First-principles data

Nb3Pd2 (I4/mmm) by PBEsol => calculated band gap 0.00 eV
SrNiF₆ (R3̄m), P = 4 GPa by PBEsol => calculated band gap 1.31 eV
Cd3SeTe2 (Imm2) by HISS => calculated band gap 1.71 eV
RuMo₃C₂N₂ (P3̄m1) by r2SCAN => calculated band gap 0.00 eV